First-principles data

| Crystal | Symmetry | Case | Theory | Remark | Result |
|---|---|---|---|---|---|
| hexagonal ZrN (zirconium nitride) | P6$_{3}$/mmc, #194 | (11-20) in-plane biaxial strain of -1.5%, no out-of-plane cell relaxation | PET-MAD-S 1.6 (machine-learned potential) | - | total energy per atom referenced to zero strain 10.66 meV per atom; average in-plane stress (tensile positive) -9.768 GPa |
| orthorhombic Ti$_{2}$PbBaO$_{6}$ | Pmm2, #25 | - | PBEsol0 | - | calculated lowest direct bandgap 4.114 eV |
| trigonal ReSnTe$_{4}$ | P3m1, #156 | - | rev-vdW-DF2 | - | calculated VBM–CBM gap 0.00 eV |
| H2MnO2 | - | sheet, +1% biaxial strain in its plane | r2SCAN | - | maximum spin magnetic moment on a single atom 4.574 μ_B; total energy per atom referenced to zero strain 0.987 meV per atom; mean normal membrane stress (tension positive) 0.839 N/m |
| marcasite-type FeSe2 | Pnnm | -1.2% uniaxial strain along [010] | PBE | doubtful | longest Fe bond length in the first coordination shell 2.376 Å; mean lateral strain ε$_{lat}$ 0.177 % |
| WMo7Ir5Pt3 | Pm | +1% uniaxial strain along [001] | PBEsol | - | N(E) within ~0.4 eV of E$_{F}$ 0.592 states/eV per atom; total energy per atom referenced to zero strain 2.023 meV per atom; stress along the uniaxial loading direction (positive for tension) 4.590 GPa |
| tetragonal ordered Zr$_{0.5}$Hf$_{0.5}$O$_{2}$ | P4/mmm, #123 | at p = 10 GPa | PBEsol | - | relative change in volume ΔV/V$_{0}$ -3.512 % |
| tetragonal AgLuS$_{2}$ | I4$_{1}$/amd, #141 | biaxially strained by +1.6% in the (100) plane | r2SCAN | - | volume per atom 21.5 Å3/atom |